Simulation summary

ClCuGaP in R3m / PBEsol / theoretical band gap: 1.3 eV
AlAsN₂ in P3m1, lattice fixed to that of InAlN₂ / r2SCAN / theoretical band gap: 0.0 eV